Simulation summary

Q: What does one-shot HSE06 on r²SCAN+rVV10 orbitals and geometries give for a free-standing (001) film of 6 cation layers cut from brookite (Pbca) TiO2 (indexed on a 9.2 × 5.4 × 5.1 Å cell, with 5 HF taken up on each face per 50 Å² cell) (remark: not checked against measurements; these methods wrongly put other TiO2 phases below rutile)?
A: The energy relative to the bulk rutile (P42/mnm) phase and free HF at 0 K is -307.0 meV per cation and the energy of the crystal that it was cut from relative to the bulk rutile (P42/mnm) phase is -42.7 meV per cation.